First-principles data

Al on Hf's site next to F on O's site in monoclinic HfO2 (P21/c) (in its lowest form at each charge) was studied in r2SCAN (remark: not checked against measurements), where its relaxation volume (charge 0) equals -2.6 Å³, its slope of the formation energy with tensile biaxial strain in the (001) plane (charge 0) equals 135 meV/% and its slope of the formation energy with tensile strain under uniaxial stress along [100] (charge 0) equals 14 meV/%.

Within HSE06, interstitial H atom in the vicinity of the a-Al$_2$O$_3$/a-SiO$_2$ interface (distance to interface 2 = 3.5 Å, in a-SiO$_2$, CN(O) = 1 at q = +1, CN(Al) = 2 at q = -1) (remark: one site in one model; this method missed its lab check) is found to have an isotropic H-1 hyperfine coupling of the atom with the most spin (charge state 0) of 1453.9 MHz.

the aqueous cleavage of the Si-F bond of Si(OSiH3)(OH)2-F (a cluster model of fluorinated SiO2) by water (model with 3 extra explicit waters, reacting associatively in pure water) was studied in PBE0-D3(BJ)/SMD//B3LYP-D4 (remark: this method missed its lab check), where its Gibbs energy of the reactant complex relative to the separated reactants (25 °C) equals 4.2 kJ/mol, its Gibbs energy of the first transition state relative to the separated reactants (Si-O forms, 25 °C) equals 39.5 kJ/mol, its Gibbs energy of the first intermediate relative to the separated reactants (adduct, 25 °C) equals 30.6 kJ/mol, its Gibbs energy of the second transition state relative to the separated reactants (H transfer, 25 °C) equals 44.4 kJ/mol, its Gibbs energy of the second intermediate relative to the separated reactants (adduct, 25 °C) equals 43.8 kJ/mol and its Gibbs energy of the third transition state relative to the separated reactants (Si-F breaks, 25 °C) equals 70.3 kJ/mol.

Interstitial gallium diffusion in sinoite (disilicon dinitride oxide) (path: the lowest for long-range travel along one line, charge +1) was studied in r2SCAN (remark: not checked against measurements), where its migration barrier equals 0.58 eV, its migration volume (positive if pressure raises the barrier) equals 1.7 Å³, its slope of the migration barrier with tensile biaxial strain in the (001) plane equals -34 meV/% and its slope of the migration barrier with tensile strain under uniaxial stress along [100] equals 16 meV/%.

Within PBEsol, cubic carbon (C) (Fd$\bar{3}$m, cubic) ((111)[1$\bar{1}$0] shear loading, all other σ$_{ij}$ = 0) is found to have a true shear stress (at 1.4% shear strain) of 6.94 GPa, a true shear stress (at 3.5% shear strain) of 17.3 GPa, a true shear stress (at 7% shear strain) of 34.2 GPa, a true shear stress (at 10.5% shear strain) of 50.4 GPa, a true shear stress (at 14% shear strain) of 65.3 GPa and a true shear stress (at 17.5% shear strain) of 78.6 GPa.

Hf(HCl)(NH2)Cl2 adsorbed on Hf/N-terminated HfN(100) was studied in rev-vdW-DF2 (remark: this method missed its lab check; the program warned about an electronic state), where its formation energy (against Hf(s), HCl(g), NH3(g) and H2(g)) equals -6.24 eV.

Within ωB97M-V/SMD//B3LYP-D4, Si–N bond cleavage by aqueous HF$_2$⁻ in the silicon nitride cluster model Si(NH$_2$)(OH)$_2$-N(SiH$_3$)$_2$ (3 additional explicit water molecules, 1 M etchant, associative mechanism) (remark: this method missed its lab check; in ωB97M-V/SMD it lies below a neighboring minimum, so is no barrier from that side) is found to have a Gibbs energy of the third transition state relative to the separated reactants (H transfer, 25 °C) of 29.1 kJ/mol.

B2 ScAl (Pm-3m) (r2SCAN structure) was studied in HSE06 + Boltzmann transport with a constant mean free path (remark: the same calculation in r2SCAN missed its lab check), where its ordinary weak-field Hall coefficient at 295 K (negative if electron-like) equals -0.778 ×10⁻¹⁰ m³/C.

Within transition-state theory on r²SCAN+rVV10, the reaction O-H* + MoCl5 → O-MoCl4* + HCl at a full inhibitor layer of methanesulfonic acid (bound by MeSO3H + OH* → CH3SO3* + H2O; 3.4 per nm²), less one molecule per cell, on amorphous SiO$_2$ surface bearing 4.1 OH groups per nm² (1.45 nm² surface unit cell, gas-phase pressure of 10 Pa) (remark: not checked against measurements; an unconfirmed saddle; one patch of a glass that a learned potential made; the separated products may be too high; the slab has a lower form; with estimated vibrations) is found to have a log10 of the net rate per site in s⁻¹, ignoring competing reactions (250 °C) of -9.5, a log10 of the net rate per site in s⁻¹, ignoring competing reactions (400 °C) of -7.6 and a log10 of the net rate per site in s⁻¹, ignoring competing reactions (550 °C) of -6.4.

hydrogen interstitial defect in amorphous In-Ga-Zn oxide of metal composition In:Ga:Zn = 2:1:2 was studied in DD-PBE0 (remark: a learned potential made the glass; not checked against measurements), where its standard deviation over sites of the lowest single-hop barrier (charge +1, the proton moves to another O) equals 0.27 eV.

Within HSE06 ΔSCF on r²SCAN geometries, non-crystalline In–Ga–Zn oxide with [In]:[Ga]:[Zn] = 1:4:1 (non-defective cell, melt-quench realization 2) (remark: such values missed their lab check; a learned potential made the glass) is found to have a change in the mean binding-energy difference O 1s less In 3d (relative to crystalline In2O3) of 0.28 eV, a change in the mean binding-energy difference O 1s less Ga 2p (relative to crystalline β-Ga2O3) of -0.15 eV and a change in the mean binding-energy difference O 1s less Zn 2p (relative to crystalline ZnO) of -0.07 eV.

Within HSE06-D3//r²SCAN+rVV10, octafluorocyclobutane adsorbed on hydroxylated monoclinic ZrO2(-111), with 4.5 bridging OH per nm² (molecular adsorbate, areal density 0.75 nm⁻²) (remark: not checked against measurements) is found to have an adsorption energy (negative if bound) of -0.49 eV.

Within r2SCAN, an O atom (bonded to 4 Zn; 3.19 Å from the defect) at an O vacancy (charge 0; the missing O was bonded to 4 Zn; nearest metals Zn at 1.5 Å, Zn at 1.8 Å, Zn at 1.9 Å, Zn at 2.8 Å and Zn at 3.3 Å) in amorphous In-Ga-Zn oxide (In:Ga:Zn = 1:1:4) (remark: such values missed their lab check; a learned potential made the glass) is found to have a quadrupole coupling C_Q of ¹⁷O of 3.71 MHz and a field-gradient asymmetry η of 0.80.

A Zn atom (bonded to 4 O at 1.91 to 1.96 Å) in non-crystalline In–Ga–Zn oxide with [In]:[Ga]:[Zn] = 2:2:1 (non-defective cell, melt-quench realization 6) was studied in HSE06 on r²SCAN geometries (remark: such values missed their lab check; a learned potential made the glass; the sign means little, as η is near 1), where its quadrupole coupling C_Q of ⁶⁷Zn equals 6.2 MHz.

the reaction NH3* → NH2* + H* on Ru/Si-terminated CsCl-type RuSi(110) was studied in rev-vdW-DF2, where its N-H distance in the transition state (breaking bond) equals 1.50 Å, its magnitude of the transition state's imaginary frequency (rigid slab) equals 1157 cm-1, its net Bader charge on the adsorbate in the transition state equals -0.45 e and its zero-point correction to the forward barrier equals -0.23 eV.

The aluminum self-interstitial ($\mathrm{Al_{i}}$) in trigonal Al$_3$Pd$_2$ (P$\bar{3}$m1, trigonal) was studied in PBEsol + dilute-defect thermodynamics (remark: not checked against measurements), where its effective formation energy at low temperature (stoichiometric crystal) equals 0.59 eV.

Within LAK on r²SCAN geometries, an O atom (bonded to 2 In and 2 Zn; 3.13 Å from the defect) at an O vacancy (charge +2; the missing O was bonded to 3 In and 1 Zn; nearest metals In at 2.4 Å, In at 2.4 Å, In at 2.5 Å, Zn at 2.5 Å and Zn at 3.2 Å) in non-crystalline In–Ga–Zn oxide with [In]:[Ga]:[Zn] = 4:1:1 (remark: such values missed their lab check; a learned potential made the glass) is found to have a quadrupole coupling C_Q of ¹⁷O of 2.48 MHz.

Within TASK on r²SCAN+rVV10 geometries, a P4mm PbTiO$_3$(001) ferroelectric capacitor with SrO-terminated SrRuO$_3$(001) top and bottom electrodes in short circuit (17 cation layers, TiO$_2$-terminated, cubic perovskite SrRuO$_3$ strained to match the film, abrupt interfaces, single domain) (remark: not checked against measurements; sensitive to spin; carriers spilled into the film in r2SCAN+rVV10, so barriers and fields reflect a pinned band edge, not the interface) is found to have an out-of-plane electric field in the film (negative if it opposes the polarization) of -5.1 MV/cm.

The reaction HfI4 → HfI3* + I* at a full inhibitor layer of butanethiol (bound by BuSH → C4H9* + S* + ½ H2; 2.7 per nm²) on bare tungsten(110) (1.48 nm² surface unit cell, gas-phase pressure of 10 Pa) was studied in transition-state theory on rev-vdW-DF2//r²SCAN+rVV10 (remark: not checked against measurements; from a constrained structure, not a true saddle; the inhibitors move aside, over an unknown barrier; the product can fall back, so it assumes a further step that takes 1 s; the top may be a constrained point on the way into the layer; with estimated vibrations), where its log10 of the net rate per site in s⁻¹, ignoring competing reactions (150 °C) equals -2.6, its log10 of the net rate per site in s⁻¹, ignoring competing reactions (250 °C) equals -3.0 and its log10 of the net rate per site in s⁻¹, ignoring competing reactions (350 °C) equals -4.7.

Within transition-state theory on r²SCAN+rVV10, the reaction EtOH → OEt* + H* (by O-H scission; EtOH = ethanol) on bare C54-TiSi2(001) (1.57 nm² cell, gas at 10 Pa) (remark: this method missed its lab check on sticking probabilities; assumes that the H is carried off; other bonds change too; the slab has a lower form) is found to have a log10 of the net rate per site in s⁻¹, ignoring competing reactions (150 °C) of 4.6, a log10 of the net rate per site in s⁻¹, ignoring competing reactions (250 °C) of 4.5, a log10 of the net rate per site in s⁻¹, ignoring competing reactions (350 °C) of 4.5 and a log10 of the net rate per site in s⁻¹, ignoring competing reactions (450 °C) of 4.5.

Within r²SCAN + T-matrix, substitutional carbon on the indium site (CIn) in ZB indium phosphide (in the q = +1 charge state) (remark: not checked against measurements; the defect's scattering is probably a little low; a weak resonance can come from the cell's size) is found to have a resonant phonon-scattering frequency of 3.1 THz.

gaseous CH2NH2 (name: aminomethyl radical) was studied in r²SCAN-D4//ωB97X-D3(BJ) (remark: not checked against measurements; the ion is at best metastable), where its anion vertical detachment energy equals 0.14 eV.

outward diffusion of S at the Ir(111) surface (1.7 S atoms/nm², from its most stable site up to 2.15 Å deep to that on the surface) was studied in RPBE + harmonic transition-state theory on rescaled rev-vdW-DF2 geometries and vibrations (remark: not checked against measurements; metastable, as a structure with a displaced host atom lies lower), where its log10 of the rate constant in s⁻¹ (200 °C) equals 12.9, its log10 of the rate constant in s⁻¹ (300 °C) equals 12.9 and its log10 of the rate constant in s⁻¹ (400 °C) equals 12.9.

Within r2SCAN, an O atom (bonded to 4 Zn; 3.04 Å from the defect) at an O vacancy holding two H (charge +2; as one H on metal and a hydroxyl; the missing O was bonded to 1 In, 1 Ga and 2 Zn; nearest metals Ga at 1.9 Å, Zn at 2.0 Å, Zn at 2.2 Å, In at 3.1 Å and Ga at 3.5 Å) in non-crystalline In–Ga–Zn oxide with [In]:[Ga]:[Zn] = 1:3:6 (remark: such values missed their lab check; a learned potential made the glass) is found to have a quadrupole coupling C_Q of ¹⁷O of 1.70 MHz and a field-gradient asymmetry η of 0.08.